When VGa2Se4 (#164) is calculated with r2SCAN+rVV10, the cell volume per atom is 23.4 A^3/atom.
When GaInTeS2 (#36) is calculated with r2SCAN+rVV10, the cell volume per atom is 25.4 A^3/atom.
In the lab, BaS (Fm-3m) shows a cohesive energy of 218 kcal/mol. When rock-salt BaS (Fm-3m) is calculated with diffusion Monte Carlo on cohesion (with LDA's fixed nodes), the DMC cohesive energy is 4.82 eV/atom.
We ran HSE06 on Sr(OH)F (Pmn21) and found that its calculated minimum direct band gap is 6.45 eV.